Calculations on HfZrTi2S8 (P3m1, trigonal) with MACE-MPA-0+D3(BJ) (machine-learned potential) (remark: without LO-TO splitting) yield a highest zone-center phonon of 347 cm-1.